First-principles data

Within HSE06, a (10-10)-oriented surface of Y3CBi (space group P63/mmc) (11.7 Å film) (remark: doubtful: it includes the strain energy of another functional's geometry) is found to have a specific surface energy of 0.5 J/m². Within HSE06, the (100) surface of MgAg2GeSe4 (space group I-4) (5.9 Å film) is found to have a computed VBM–CBM gap of 2.6 eV. A (11-20)-oriented surface of YNi4ZnSn2 (space group R-3m) (8.4 Å film) was studied in GAM (remark: doubtful: it includes the strain energy of another functional's geometry), where its specific surface energy equals 1.2 J/m². A neutral interstitial O atom (O_i) in Cs2Li2HfSe4 (space group C222) (36-atom cell, from the pure elements) was studied in BLYP (remark: doubtful: it includes the strain energy of another functional's geometry), where its ΔEf equals -1.4 eV. Within PET-MAD-S 1.6 (machine-learned potential), Y8TeSeS6 (space group Immm) is found to have a ΔEf of -2.2 eV atom⁻¹. A (010)-oriented surface of Mn2HfWO8 (space group Cmmm) (7.0 Å film) was studied in PBEsol (remark: not the ground state), where its specific surface energy equals 0.2 J/m². Within r2SCAN, a slab model of the (001) surface of TiGe (about 9 Å thick, with Si for the outermost Ti) is found to have an electronic density of states near the Fermi level (within about 0.2 eV) of 0.500 states/eV per atom. Zr8Zn7Cu (space group Cmmm) (middle pair) was studied in r2SCAN, where its shortest Cu–Cu distance equals 4.689 Å. Mg4CoIr3Sn4 (space group I-42m) was studied in PBEsol, where its electronic density of states near the Fermi level (within about 0.4 eV) equals 0.468 states/eV per atom, its shear modulus (VRH average) equals 32.01 GPa, its E_VRH equals 86.00 GPa, its maximum zone-centre phonon frequency ω_max of the modelled cell equals 278.7 cm^-1, its mixing enthalpy with respect to P4/nmm MgCoSn and P4/nmm MgIrSn equals 3.610 meV atom⁻¹ and its Voigt-Reuss-Hill Poisson ratio ν_VRH equals 0.343. Within HSE06, Cl substituting for S in LiHg2TlS4 (space group I-42m) (1 in 16) is found to have a computed widest DOS gap near the Fermi level EF of 1.016 eV and a computed energy separation between the highest filled and lowest empty states of 0.000 eV. The (010) surface of CsK2Br3 (space group Immm) (13.7 Å film) was studied in PBEsol, where its E_vac − E_VBM equals 5.8 eV. Within PBEsol, Ta3Nb13 (space group Amm2) is found to have an electronic density of states near the Fermi level (within about 0.4 eV) of 1.399 states/eV per atom. Within PBEsol, Ca2Pd2Sn3Ge (space group Cm) is found to have a ΔEf of -0.7 eV atom⁻¹. The (110) surface of ScZrRuIn (space group P4mm) (4.5 Å film) was studied in PBEsol, where its specific surface energy equals 1.5 J/m². Within HSE06, a neutral vacancy on the Ce sublattice (V_Ce) in CeNiGa6 (space group P4/mmm) (32-atom cell, from the pure elements) (remark: doubtful: it includes the strain energy of another functional's geometry) is found to have a ΔEf of 0.1 eV. Within r2SCAN, a Pb-on-Ag substitution (Pb_Ag) in ScAg4 (space group I4/m) (6.25% Pb) is found to have an electronic density of states near the Fermi level (within about 0.4 eV) of 0.338 states/eV per atom. Rb2MgCl2Br2 (space group I4/mmm) was studied in HSE06, where its computed VBM–CBM gap equals 5.5 eV. A (11-20)-oriented surface of InAl3As2Sb2 (space group R3m) (4.3 Å film) was studied in HSE06, where its EA equals 3.5 eV. Within MS1, IrRhNi2 (space group I-4m2) is found to have a computed VBM–CBM gap of 0.0 eV. The (001) surface of AuAlS2 (space group C2/c) (11.7 Å film) was studied in HSE06, where its average nearest-neighbor distance ⟨dNN⟩ equals 2.307 Å, its height difference between the highest and lowest nuclei in the film equals 10.39 Å and its minimum atomic pair distance r_min equals 2.271 Å. Hf substituting for Ti in Ti2IrRhNi2Al2 (space group P-4m2) (1 in 8) was studied in r2SCAN, where its electronic density of states near the Fermi level (within about 0.4 eV) equals 0.729 states/eV per atom. CoAgAl2 (space group Fm-3m) was studied in PET-OMat-S (machine-learned potential), where its atomic volume equals 14 Å³ per atom. Within HSE06, a (10-10)-oriented surface of Pd5Zn (space group P-62m) (4.1 Å film) is found to have a computed VBM–CBM gap of 0.0 eV. Co2AgCu (space group I4/mmm) was studied in LDA (remark: doubtful: it includes the strain energy of another functional's geometry), where its ΔEf equals 0.4 eV atom⁻¹. Within r2SCAN, a neutral Sn-on-Co antisite (9-fold site) in HfCoSn (space group P-62c) (36-atom cell, from the pure elements) is found to have a ΔEf of 4.0 eV. Within rVV10, a 2D sheet of AlB7N4P4 (space group Cm) (2 layers) is found to have a computed VBM–CBM gap of 0.0 eV. Within LDA, a neutral Sn self-interstitial (Sn_i) in SnCl2 (space group C2/m) (27-atom cell) is found to have a computed widest DOS gap near the Fermi level EF of 1.251 eV and a computed energy separation between the highest filled and lowest empty states of 1.251 eV. In experiments on undoped SnCl2 (Pnma), the band gap is 3.9 eV. Al substituting for Ge (next to 6 Pd and 3 Pt) in PdPtGe (space group P31m) (1 in 9) was studied in r2SCAN, where its a-axis lattice constant equals 6.588 Å, its lattice parameter c equals 3.671 Å, its mean dopant–neighbour distance over the 9 closest atoms equals 2.609 Å and its volume change per atom equals -0.263 %. A (001)-oriented surface of CoI2O6 (space group P21) (9.3 Å film) was studied in r2SCAN+rVV10 (remark: doubtful: it includes the strain energy of another functional's geometry), where its specific surface energy equals 0.7 J/m². A (10-11)-oriented surface of BaZn2Sb2 (space group P-3m1) (10.5 Å film) was studied in HSE06 (remark: doubtful: it includes the strain energy of another functional's geometry), where its specific surface energy equals 0.3 J/m². Within r2SCAN+rVV10, a (110)-oriented surface of FePd3Cu (space group Cmcm) (7.6 Å film) is found to have an electronic density of states near the Fermi level (within about 0.2 eV) of 0.523 states/eV per atom and a maximum spin magnetic moment on a single atom of 3.592 μ_B. A (010)-oriented surface of CdZn3S4 (space group Cm) (7.7 Å film) was studied in r2SCAN, where its EA equals 3.5 eV.